DFT results

KSi$_3$As$_3$ (space group Pbam), temperature: 300, grain: 50, mass of: K, mass: 4.0 / Boltzmann equation in r2SCAN, with K's mass set to 4 / mean lattice thermal conductivity in grains of 50 nm at 300 K by the Boltzmann equation in r2SCAN, with one element's mass changed 3.44 W/(m K)